H₂O on Mo(111); rev-vdW-DF2; shortest O–Mo bond length between adsorbate and surface: 2.31 Å; maximum O–H bond distance in the adsorbate: 0.99 Å